Computed values

compound & symmetry & system & theory & result \\
\hline
tetragonal CaNiAuSi₂ & I4̄m2, no. 119 & - & DFT-LDA & calculated electronic band gap 0.00 eV \\
GdIr2Ga2 & I4/mmm & -2% uniaxial strain along [001] & MS-B86bl & total magnetic moment per atom 1.45 μB/atom \\